compound; symmetry; system; method; remark; result
film of GdGaO₃(100) (Pnma) on Gd₂O₃(110) (Ia-3); -; -; r2SCAN+rVV10; -; "work of separation 1.76 J/m²; minimum atom–atom distance between film and substrate 2.22 Å; potential step due to the interface dipole 1.25 eV"
film of Ga₂AsP(100) (P-4m2) [zincblende (110)] on SrZnF₄(001) (I4₁/a), fit 2; -; -; r2SCAN+rVV10; -; "work of separation 0.775 J/m²; minimum atom–atom distance between film and substrate 1.96 Å; potential step due to the interface dipole 0.223 eV"
film of Ni(110) (Fm-3m) on GeO₂(100) (P4₂/mnm); -; -; r2SCAN+rVV10; this method failed a lab check: work of separation; work of separation 1.48 J/m²
Mg/InAs(001) interface; -; -; r2SCAN; -; interfacial energy γ -0.521 J/m²
GaS/MoSi₂N₄ van der Waals heterostructure; -; -; r2SCAN+rVV10; -; "binding energy between the layers 16.5 meV/Å²; interlayer distance 3.38 Å; interface dipole barrier 0.0751 eV"
I4/mcm AgAuF4(112) on P63/mmc InSe(0001); -; -; r2SCAN+rVV10; -; "work of separation 0.317 J/m²; minimum atom–atom distance between film and substrate 2.81 Å; potential step due to the interface dipole 0.695 eV"
CaS(100) (Fm-3m)/NdSF(001) (P4/nmm) heterojunction; -; -; r2SCAN+rVV10 with HSE06 band edges; 4f levels left out; "valence band discontinuity ΔEv (positive if higher in the film) 0.0157 eV; conduction band discontinuity ΔEc (positive if higher in the film) 1.36 eV"
Pmc21 AlInN2(010) [wurtzite (10-10)] on P4/nmm CaHBr(001); -; -; r2SCAN+rVV10 with HSE06 band edges; -; "valence band discontinuity ΔEv (positive if higher in the film) 1.90 eV; conduction band discontinuity ΔEc (positive if higher in the film) -0.737 eV"
film of TiGe₂(010) (Fddd) on ZrS₃(001) (P2₁/m); -; -; r2SCAN+rVV10; this method failed a lab check: work of separation; work of separation 0.457 J/m²
film of PtSb(10-10) (P6₃/mmc) on ZnSnP₂(101) (I-42d); -; -; r2SCAN+rVV10 with HSE06 band edges; this method failed a lab check: a barrier's change between two metals on one substrate; "n-type SBH 0.826 eV; p-type SBH 0.891 eV"
P-31m Ta2N(0001) on Fm-3m Rh2P(111); -; -; r2SCAN+rVV10; -; "work of separation 4.21 J/m²; minimum atom–atom distance between film and substrate 2.44 Å; contact potential Vc 0.402 eV"
film of TaS₂(0001) (P6₃/mmc) on GaO₂H(100) (Pnma); -; -; r2SCAN+rVV10; -; "minimum atom–atom distance between film and substrate 3.11 Å; potential step due to the interface dipole 0.0528 eV"
AlF3; P4/nmm; (211) surface; r2SCAN; -; surface energy σ 1.2 J/m²
Y₃Ti/a-ZrO₂; -; -; r2SCAN with HSE06 band edges; "a learned potential made the glass; doubtful"; p-type SBH 4.36 eV
Ge₄As₂Te₇(0001) (R-3m)/InP(111)A (F-43m) heterojunction, fit 2; -; -; r2SCAN+rVV10 with HSE06 band edges; -; valence band discontinuity ΔEv (positive if higher in the film) 0.158 eV
film of Nb₅Se₄(100) (I4/m) on Cs(110) (Im-3m); -; -; r2SCAN+rVV10; -; "work of separation 0.468 J/m²; minimum atom–atom distance between film and substrate 3.40 Å; contact potential Vc 1.91 eV"